rev-vdW-DF2 gives Sc2RuZn2 in No. 139 an electronic density of states near the Fermi level (within about 0.2 eV) of 0.337 states/eV per atom. vdW-DF3-opt1 predicts that HfTiTe6 in Pm has a formation energy of -0.57 eV atom⁻¹. rVV10 gives RhClIBr in No. 5 a conduction-band effective mass of 0.99 m_e. MS-B86bl gives Zr2AgAl in No. 123 (ε_[110] = +1%, uniaxial) an average electron speed at the Fermi level of 3.596 10⁵ m/s, a strain energy per atom of 0.523 meV atom⁻¹ and a longitudinal stress in uniaxial tension (+) or compression (−) of 1.056 GPa. PBEsol predicts that Li3O in No. 162 has an electronic density of states near the Fermi level (within about 0.2 eV) of 0.119 states/eV per atom. PBEsol gives BaHgAsH in No. 129 (-1.5% biaxial strain parallel to (001), zero out-of-plane strain) an average nearest-neighbor distance of 2.693 Å, a minimum first-shell distance around H of 2.585 Å and a maximum first-shell H–neighbour separation r_max of 2.585 Å. GW (G₀W₀@HSE06) gives Cs2SnHgBr6 in No. 148 (+3.6% biaxial strain parallel to (0001), zero out-of-plane strain) a calculated band-gap energy of 1.45 eV. PBEsol gives BaAuZn2 in No. 166 a C13 of 23.60 GPa, a C33 of 66.67 GPa, a C44 of 9.44 GPa, a Poisson's ratio (Voigt–Reuss–Hill average) of 0.358, a longitudinal sound speed in the polycrystalline material of 3.027 km s⁻¹ and a S-wave velocity of the polycrystalline material of 1.425 km s⁻¹. HSE06 predicts that Ti5Pd in No. 123 has a bulk modulus of 134 GPa. HSE06 gives Sr2Li2CoO2S2 in No. 139 (+1.5% uniaxial deformation along [001], cell otherwise fixed) a calculated band-gap energy of 0.00 eV. LDA gives ordered CsRb0.5K0.5S in No. 115 (remark: doubtful) a reciprocal of the direction-averaged inverse hole effective mass of 2.176 m_e. HISS predicts that ordered In0.75Ga0.25Se in No. 63 has a conduction-band effective mass of 0.40 m_e. r2SCAN gives ordered K0.5Na0.5CN in No. 26 a crystal density of 0.998 g/cm³, an average nearest-neighbor distance of 1.645 Å, an a of 4.536 Å, a unit-cell parameter b of 8.568 Å, a cell parameter along the c axis of 9.775 Å and an average distance from K to its 4 nearest neighbors of 2.820 Å. TM gives LuScO4 in No. 8 a reciprocal of the direction-averaged inverse hole effective mass of 2.062 m_e. r2SCAN predicts that Nb2ReZn in P4/mmm has a formation energy of -0.13 eV atom⁻¹. HSE06 gives NaBeP in P-6m2 a calculated band-gap energy of 1.31 eV. PBEsol gives Li4CuNBr2 in No. 71 a G_VRH of 20.11 GPa, a Hill Young's modulus E_H of 51.07 GPa, a Poisson's ratio (Voigt–Reuss–Hill average) of 0.270, a longitudinal sound speed in the polycrystalline material of 4.422 km s⁻¹, a S-wave velocity of the polycrystalline material of 2.482 km s⁻¹ and a Debye temperature from elastic constants of 320.7 K. HSE06 gives VAlO2 in No. 166 (remark: doubtful: the cells may be in different spin or electronic states, so their differences needn't come from the stated change) an atomic volume of 10.3 Å³/atom. HSE06 gives ordered Mg0.25Zn0.75S in No. 156 a formation energy of -1.11 eV atom⁻¹. PBEsol gives CaTiNiAs2 in No. 119 a C33 of 82.80 GPa, a C44 of 17.14 GPa, a Poisson's ratio (Voigt–Reuss–Hill average) of 0.347, a longitudinal sound speed in the polycrystalline material of 4.478 km s⁻¹, a S-wave velocity of the polycrystalline material of 2.166 km s⁻¹ and a Debye temperature from elastic constants of 275.2 K. PBEsol predicts that ZnHfN2 in No. 156 (10 GPa) has a calculated band-gap energy of 2.29 eV. PBEsol gives Ba2Au3 in R-3m (remark: without LO-TO splitting) a highest optical phonon frequency at Γ of 119 cm-1. r2SCAN predicts that Zr3CN2 in Cm has a ⟨d⟩ from the Zr site to its 6 NNs of 2.342 Å. LDA gives RbPdH3 in No. 194 (remark: without LO-TO splitting) a highest optical phonon frequency at Γ of 1472 cm-1.